Task: estimate the PBEsol ΔSCF on r2SCAN+rVV10 geometries result for a surface Mo atom (bonded to O and 10 Mo, and to C of the adsorbate; 1.0 Å below the adsorbate-free surface's top heavy atom) beside intact adsorbed MgCp2 on p(2×1)-O/Mo(110) (0.5 ML, threefold hollow) (surface coverage 0.89 nm⁻²) (remark: its lab check passed, but had no case like this; partly dissociated, with a bond stretched by over 18%).
Answer: core-level Mo 3d5/2 binding energy (from the Fermi level, calibrated to one measured line) 228.10 eV and core-level Mo 3d5/2 binding-energy shift (relative to the substrate's own line) 0.20 eV